Simulation summary

Task: estimate the Stillinger-Weber (force field) result for ordered Cd$_{0.2}$Hg$_{0.8}$S (#8).
Answer: atomic volume 25.1 A^3/atom

Task: estimate the r2SCAN+rVV10 result for the (100) Sc$_{2}$Mn$_{2}$Ga$_{2}$C surface (#12) (film 13.0 angstroms in thickness) (remark: doubtful: the run may have ended in a false, metastable or unconverged electronic or spin state).
Answer: DOS near E$_{F}$ (about ±0.2 eV) 0.683 states/eV per atom and spin polarization around the Fermi energy -10.43 %

In experiments on SnCu (P63/mmc), a = 4.198, c = 5.096 Å (NiAs type).
Q: What does r2SCAN give for NiAs-type SnCu?
A: The lattice parameter along the a axis is 4.138 Å, the unit-cell parameter c is 5.012 Å, the calculated density is 8.142 g/cm³, the avg. NN distance r$_{NN}$ is 2.602 Å and the average distance from Cu to its 8 nearest neighbors is 2.650 Å.

Q: What does LDA give for the (110) surface of Ca2PtAs2 (C2/m) (7.9 Å film)?
A: The DOS near E$_{F}$ (about ±0.2 eV) is 0.499 states/eV per atom.

Q: What does r2SCAN give for the (11$\bar{2}$0) ZnInAsTe surface (#160) (film 6.4 angstroms in thickness)?
A: The γ$_{surf}$ is 0.49 J m-2.

Task: estimate the SCAN+rVV10 result for the (110) YZr$_{2}$Ga surface (#63) (film 8.3 angstroms in thickness).
Answer: DOS near E$_{F}$ (about ±0.2 eV) 1.058 states/eV per atom

Task: estimate the PET-OMat-S+D3(BJ) (machine-learned potential) result for MgZnO2 (Pmc21).
Answer: atomic volume 12.0 A^3/atom

Task: estimate the HSE06 result for the (001) PtPd$_{4}$Cu$_{4}$ surface (#139) (film 3.7 angstroms in thickness).
Answer: WF 4.77 eV